## HfO2 (Pca21), F on O's site next to La on Hf's site, charge +1, spin 1/2, on the O site with 3 Hf at a mean 2.10 Å, about C1 symmetry, nucleus: Hf with 7 O at 2.03 to 2.26 Å, 4.01 Å from the atom with the most spin
HSE06 results
remark: a lower, rearranged state exists; the electron may be partly the host's own; the isotropic part lacks core polarization
¹⁷⁷Hf principal hyperfine coupling constant (smallest in magnitude): 8.83 MHz
¹⁷⁷Hf principal hyperfine coupling constant (middle by magnitude): 9.04 MHz
¹⁷⁷Hf principal hyperfine coupling constant (largest in magnitude): 24.0 MHz